PBE+D3(BJ) run on ordered Hf0.5Zr0.5S2 (P-3m1, no. 164), -1.6% [1-100] uniaxial strain finished: reciprocal of the direction-averaged inverse hole effective mass = 0.617 mₑ, strain energy = 2.450 meV/atom, tension-positive uniaxial stress = -2.197 GPa
vdW-DF-cx run on Al2LaO6Y (R32, no. 155), +3.6% [11-20] uniaxial strain (remark: doubtful: the cells may differ in a second way, such as a distortion that only some of them made, so their differences needn't come from the stated change) finished: reciprocal of the direction-averaged inverse hole effective mass = 1.083 mₑ
DFT-r2SCAN run on BInN6Sc4 (P3m1, no. 156) finished: reciprocal of the direction-averaged inverse hole effective mass = 0.642 mₑ
DFT-PBEsol run on ordered Ge0.5Si0.5S2 (I-4, no. 82), -1% biaxial strain parallel to (001) finished: reciprocal of the direction-averaged inverse hole effective mass = 1.088 mₑ, strain energy = 0.327 meV/atom, average in-plane normal stress (+ tensile, − compressive) = -0.176 GPa
DFT-PBE run on BRbSe3 (P2_1/c, no. 14), -0.8% biaxial strain parallel to (100) finished: reciprocal of the direction-averaged inverse hole effective mass = 1.214 mₑ, strain energy = 0.438 meV/atom, average in-plane normal stress (+ tensile, − compressive) = -0.311 GPa
DFT-r2SCAN run on AlIn5Sb6 (P-4m2, no. 115), under 6 GPa finished: reciprocal of the direction-averaged inverse hole effective mass = 0.122 mₑ
PBE+D4 run on InGa3Te2Se2 (P3m1) finished: reciprocal of the direction-averaged inverse hole effective mass = 0.144 mₑ
DFT-PBE run on LiHNb2O6 (R3), at 6 GPa finished: reciprocal of the direction-averaged inverse hole effective mass = 1.663 mₑ
DFT-PBEsol run on Br3Cl3Cs2Ge2 (Cm, no. 8), +2.4% biaxial strain parallel to (001) finished: reciprocal of the direction-averaged inverse hole effective mass = 0.057 mₑ
DFT-PBE run on tetragonal PbTiO3 (P4mm), +0.8% uniaxial strain along [110] finished: reciprocal of the direction-averaged inverse hole effective mass = 0.486 mₑ
DFT-PBEsol run on Mg6CdZnO8 (P4/mmm), -1% uniaxial strain along [001] (remark: doubtful) finished: reciprocal of the direction-averaged inverse hole effective mass = 0.644 mₑ
mBJ run on AlN (P6_3/mmc, no. 194), under 1.5 GPa finished: reciprocal of the direction-averaged inverse hole effective mass = 2.177 mₑ
DFT-PBE run on Al3La2O9Y (Cmmm, no. 65), +2% biaxial strain parallel to (001) (remark: doubtful) finished: reciprocal of the direction-averaged inverse hole effective mass = 0.881 mₑ
mBJ run on B3N2P (Imm2, no. 44), -1.6% [100] uniaxial strain (remark: doubtful) finished: reciprocal of the direction-averaged inverse hole effective mass = 0.403 mₑ
DFT-PBE run on LaYO3 (P3m1), at 10 GPa (remark: doubtful) finished: reciprocal of the direction-averaged inverse hole effective mass = 2.322 mₑ
GFN1-xTB (tight binding) run on ordered Sn0.125Si0.875C (R3m, no. 160), +0.5% biaxial strain parallel to (0001) finished: reciprocal of the direction-averaged inverse hole effective mass = 2.020 mₑ
DFT-r2SCAN run on GeO2 (C2/c, no. 15) (remark: doubtful) finished: reciprocal of the direction-averaged inverse hole effective mass = 5.102 mₑ
DFT-PBE run on Ba2TiSnO6 (P4/mmm), +2.4% uniaxial strain along [001] (remark: doubtful) finished: reciprocal of the direction-averaged inverse hole effective mass = 1.171 mₑ
DFT-PBEsol run on ordered Sn0.5Si0.5O2 (P2_1, no. 4), +0.75% [001] uniaxial strain (remark: doubtful) finished: reciprocal of the direction-averaged inverse hole effective mass = 5.162 mₑ
DFT-PBEsol run on Ga3Sc2AlPN5 (P3), +3% biaxial strain in the (11-20) plane finished: reciprocal of the direction-averaged inverse hole effective mass = 0.444 mₑ, strain energy = 18.57 meV/atom, average in-plane normal stress (+ tensile, − compressive) = 7.389 GPa
DFT-PBEsol run on Bi7Cs3Se12 (Cm, no. 8) finished: reciprocal of the direction-averaged inverse hole effective mass = 0.320 mₑ
DFT-PBEsol run on γ-BrCu finished: reciprocal of the direction-averaged inverse hole effective mass = 0.369 mₑ; vs lab value: hole mass = 1.4 m_e (from emission band temperature shift, exciton-electron collision emission)
DFT-PBE run on BiInS2Te (Imm2, no. 44), under 4 GPa (remark: doubtful) finished: reciprocal of the direction-averaged inverse hole effective mass = 1.337 mₑ
DFT (LDA) run on Ba2O6TiZr (Amm2, no. 38), [010], [100] shear strain component = +1.12% (remark: doubtful) finished: reciprocal of the direction-averaged inverse hole effective mass = 1.186 mₑ
mBJ run on HgPbSe2 (P3m1) finished: reciprocal of the direction-averaged inverse hole effective mass = 0.701 mₑ
DFT-r2SCAN run on BaGa2O6Zr (P4/mmm, no. 123) finished: reciprocal of the direction-averaged inverse hole effective mass = 1.157 mₑ
DFT-PBE run on La2O6PbZr (R32, no. 155) finished: reciprocal of the direction-averaged inverse hole effective mass = 2.011 mₑ
DFT-r2SCAN run on InAl2GaP3Sb (P1), on the lattice of InAl2GaAs3Sb finished: reciprocal of the direction-averaged inverse hole effective mass = 0.217 mₑ
PBE+D3(BJ) run on AgH4GaO4 (P2/m), at 1 GPa finished: reciprocal of the direction-averaged inverse hole effective mass = 2.422 mₑ
DFT-r2SCAN run on AgGaSiO4 (I212121), at 3 GPa finished: reciprocal of the direction-averaged inverse hole effective mass = 1.744 mₑ
DFT-PBE run on Li5O5Ta (C2/m, no. 12) (remark: doubtful) finished: reciprocal of the direction-averaged inverse hole effective mass = 1.836 mₑ
DFT-PBEsol run on Ge3N8SiSn2 (Cm, no. 8), +1.2% [001] uniaxial strain finished: reciprocal of the direction-averaged inverse hole effective mass = 0.827 mₑ, strain energy = 1.624 meV/atom, tension-positive uniaxial stress = 4.171 GPa